[rev-vdW-DF2//r2SCAN+rVV10] amorphous SiO2 with a free OH density of 1.4 nm⁻², etch step (*O)3Si(OH) + HCl(g) → (*O)3SiCl + H2O(g) (HCl replacing OH), four-coordinate Si site, Si-O = 1.62/1.64/1.64/1.66 Å in the initial state, 1.62 Å bond dissociates, 1.45 nm² periodic cell (remark: r2SCAN+rVV10 missed its lab check on barriers; one patch of a glass that a learned potential made; one site of one small amorphous model; other bonds change too; the surface is metastable, as it has a lower form): E_a (from the adsorbed state) = 1.12 eV, TS energy relative to isolated reactants = 0.75 eV, backward activation energy E_a,b (adsorbed products as reference) = 0.97 eV
[rev-vdW-DF2//r2SCAN+rVV10] (2×1)-reconstructed Si(100) carrying one Cl on every dimer atom, etch step Cl2(g) → Cl (held as an anion, near the surface but with no covalent bond to it) + Cl (on the site's own Si and its neighbour Ge), with the surface's Si-Ge (the named bond) parted (the first reaction of Cl2 near the Si-Ge dimer bond of (*Ge)2(*GeCl)SiCl; Ge in place of three of the site's Si neighbours), 1.18 nm² surface cell (remark: r2SCAN+rVV10 missed its lab check on barriers; another bond may react more easily): E_a from the adsorbed state = 0.51 eV, transition state energy with respect to the separated reactants = 0.32 eV, barrier height for the reverse reaction = 0.46 eV, maximum energy climb along the reaction path, from any state to a later one = 0.51 eV
[RPBE//r2SCAN+rVV10] otherwise clean Ge(001)-2×1, strained by +1.5% in its plane, reaction H* + H* → H2(g) (recombinative desorption) at the two atoms of one dimer (Ge-H and Ge-H), 2.64 nm² cell (remark: r2SCAN+rVV10 missed its lab check on barriers): forward reaction barrier, E_a,fwd = 1.76 eV, energy barrier of the reverse surface reaction, from adsorbed products = 1.04 eV
[HSE06-D3(BJ)//r2SCAN+rVV10 with a CCSD(T) cluster correction] Cl-covered Si(001)-(2×1) whose reaction site has one Ge atom directly underneath, reaction H(g) + Cl* → HCl(g) (abstraction by a radical) at a surface Si atom, 2.36 nm² surface cell (remark: r2SCAN+rVV10 missed its lab check on barriers): E_a from the adsorbed state = 0.53 eV, E_TS relative to separated reactants = 0.51 eV, energy barrier of the reverse surface reaction, from adsorbed products = 1.06 eV, overall energy barrier including desorption (largest rise from any state to a later one) = 0.53 eV
[ωB97M-V//r2SCAN+rVV10 with a CCSD(T) cluster correction] otherwise H-covered 4H-SiC(0001) with bilayer steps, reaction H(g) + Cl* → HCl(g) (abstraction by a radical) at a surface C atom at a step's edge, a neighbouring C bears H, 2.62 nm² cell (remark: r2SCAN+rVV10 missed its lab check on barriers): E_a from the adsorbed state = 0.12 eV, E_TS relative to separated reactants = 0.15 eV, energy barrier of the reverse surface reaction, from adsorbed products = 1.60 eV, overall energy barrier including desorption (largest rise from any state to a later one) = 0.18 eV
[r2SCAN+rVV10] a-Al2O3 slab with 7.2 surface OH per nm², reaction C3H7Cl2OSi* + H2 → C3H8Cl2OSi + H* at a full inhibitor layer of trichloro(propyl)silane (bound by Si(nPr)Cl3 + H* → SiC3H7Cl2* + HCl; 2.7 per nm²), 1.11 nm² supercell (remark: this method missed its lab check on layers' densities and losses; one patch of a glass that a learned potential made; the slab has a lower form): activation barrier relative to the adsorbed state = 2.22 eV, E_TS relative to the separated reactants = 2.10 eV, energy change of reaction from isolated reactants to adsorbed products = 2.07 eV, overall reaction energy, separated reactants to separated products = 2.45 eV, ΔE_des (gaseous product) = 0.38 eV
[optB88-vdW//r2SCAN+rVV10] clean Cu(111) surface, reaction Ru(EtCp)2 → Ru(EtCp)* + EtCp* (Ru(EtCp)2 = bis(ethylcyclopentadienyl)ruthenium), 0.88 nm² supercell (remark: r2SCAN+rVV10 missed its lab check on barriers; from a constrained structure, not a true saddle): activation barrier relative to the adsorbed state = 0.93 eV, E_TS relative to the separated reactants = -0.23 eV
[ωB97M-V//r2SCAN+rVV10] amorphous Si3N4 with surface densities of 4.3 NH2 and 4.3 NH per nm², reaction N-H* + Mo(NMe2)4 → N-Mo(NMe2)3* + HNMe2 (Mo(NMe2)4 = tetrakis(dimethylamido)molybdenum), 1.16 nm² supercell (remark: r2SCAN+rVV10 missed its lab check on barriers; its edge-sharing tetrahedra may be unusually reactive; one patch of a glass that a learned potential made; the adsorbed and transition states count from slightly different forms of the surface; the slab has a lower form): activation barrier relative to the adsorbed state = 0.79 eV
[optB88-vdW//r2SCAN+rVV10] TiN (100), bare, reaction Ru(EtCp)(dmpd) → Ru(EtCp)* + dmpd* (Ru(EtCp)(dmpd) = (2,4-dimethylpentadienyl)(ethylcyclopentadienyl)ruthenium) at a full inhibitor layer of pyridine (bound by pyridine → C5H4N* + ½ H2; 4.5 per nm²), less one molecule per cell,, 1.78 nm² supercell (remark: not checked against measurements; a structure isn't fully relaxed; from a constrained structure, not a true saddle; its electronic state is in doubt): activation barrier relative to the adsorbed state = 7.18 eV
[rev-vdW-DF2//r2SCAN+rVV10] aminated m-HfO2(001) with 3.8 bridging NH2 and 3.8 bridging OH per nm², etch step *Hf + *NH2 + HF(g) + H2O(g) → *Hf-F + H2O(g) + NH3(g) (HF turning NH2 into NH3, with H2O as the proton's relay), 1.06 nm² surface cell (remark: not checked against measurements; the surface is metastable, as it has a lower form): E_a from the adsorbed state = 0.09 eV, transition state energy with respect to the separated reactants = -0.94 eV, transition-state energy relative to the adsorbed products = 1.01 eV
[RPBE//r2SCAN+rVV10] Ru(0001) clean surface, reaction BH3 → BH2* + H* (dissociative adsorption), 1.01 nm² surface cell (remark: r2SCAN+rVV10 missed its lab check on barriers): E_a from the adsorbed state = 0.34 eV, E_TS relative to separated reactants = -1.98 eV, reverse activation barrier E_a(rev) = 0.20 eV
[optB88-vdW//r2SCAN+rVV10] a-TiO2 slab with 4.1 surface OH per nm², reaction O-H* + Ru(EtCp)2 → O-Ru(EtCp)* + EtCpH (Ru(EtCp)2 = bis(ethylcyclopentadienyl)ruthenium), 1.46 nm² supercell (remark: r2SCAN+rVV10 missed its lab check on barriers; one patch of a glass that a learned potential made): activation barrier relative to the adsorbed state = 1.47 eV, E_TS relative to the separated reactants = 0.03 eV